Crystal	Symmetry	System	experiment	Functional	Remark	Electron affinity [eV]
InGaS2Se	Cmc21	2D form, number of layers: 3	-	LDA	doubtful: the cell may not be fully relaxed	5.04
Cs2OsO2F4	C2/m	(010)-oriented surface, 6.3 Å thick	-	PBEsol	-	3.45
Cs2MoOCl5	I4mm	(100)-oriented surface, 10.7 Å thick	-	LDA	-	4.87
ScBiO3	Pnma	(100)-oriented surface, 8.8 Å thick	-	HSE06	-	2.89
Rb2NiSb2	Cmcm	(100)-oriented surface, 7.3 Å thick	-	PBEsol	-	1.93
CdSiPAs	Cc	(010)-oriented surface, 12.2 Å thick	-	r²SCAN+D3(BJ)	-	4.29
BaMgO2	P4/nmm	(100) surface, 11.8 Å film	-	PBEsol	-	1.27
CsPb2Cl5	Immm	(100)-oriented surface, 8.7 Å thick	-	r²SCAN	-	2.85
ZrSnPtS6	Cm	2D form, number of layers: 2	-	HSE06	-	4.91
KZnP	P63/mmc	(11-20)-oriented surface, 4.0 Å thick	-	r²SCAN	-	1.46
TeSe2	-	point defect Vac_Se (q = 0) in a sheet, 36-atom simulation cell	-	PBEsol	-	4.80
ScGaO3	C2/c	(001)-oriented surface, 5.3 Å thick	-	PBEsol	-	3.25
CuAsSe2	Pna21	(100)-oriented surface, 7.6 Å thick	-	HSE06	-	4.44
cobalt pyrovanadate	C2/m	(010)-oriented surface, 8.5 Å thick	-	r²SCAN+rVV10	-	4.77
InAlPSb	P3m1	(11-20)-oriented surface, 6.3 Å thick	-	PBEsol	-	4.49
In2Al2P3As	P3m1	(11-20)-oriented surface, 10.1 Å thick	-	mBEEF	-	3.83
FrSeO2F	P21/m	(010)-oriented surface, 13.2 Å thick	-	HSE06	-	2.21
cadmium chloride	-	point defect Vac_Cl (q = 0) in a sheet, 36-atom simulation cell	-	HSE06	doubtful	4.78
Ca2Au2PSb	P3m1	(11-20)-oriented surface, 4.4 Å thick	-	r²SCAN	-	2.90
InAl5As6	C2	(100)-oriented surface, 12.2 Å thick	-	PBEsol	-	4.35
SrLaCuTe3	P21/m	(010)-oriented surface, 8.7 Å thick	-	r²SCAN	-	3.17
K2CdGeSe4	-	thin film exposing the (100) face, about 8 Å thick, orientation given in the ordered crystal's axes, with tellurium in place of the outermost selenium	-	HISS+SOC	-	3.40
zinc oxide	Pbca	(100)-oriented surface, 8.2 Å thick	ZnO (wurtzite, P63mc): electron affinity = 4.35 eV	vdW-DF2	-	4.72
Re2SSe3	P-1	sheet, 3 layers	-	HSE06+D3	-	3.90
In4NP3	P3m1	(11-20)-oriented surface, 8.0 Å thick	-	PBEsol+D3	-	4.33
strontium peroxide	Immm	(010)-oriented surface, 10.9 Å thick	-	r²SCAN	-	2.03
LuSeO3Cl	Pnma	(010)-oriented surface, 3.4 Å thick	-	HISS	-	1.76
beta-rubidium silanide	-	(110)-oriented surface, 14.0 Å thick	-	r²SCAN	-	1.70
Pd2SeS3	P21	(100)-oriented surface, 11.5 Å thick	-	HSE06	-	4.33
Ga3Al2P4Sb	Imm2	(010) surface, 7.9 Å film	-	PBEsol	-	4.30
Sb2SeTe2	-	point defect Te_Se (q = 0) in a sheet, 20-atom simulation cell	-	HISS	doubtful	4.48
Lu2MoO6	I-42m	(101) surface, 15.4 Å film	-	r²SCAN	-	3.32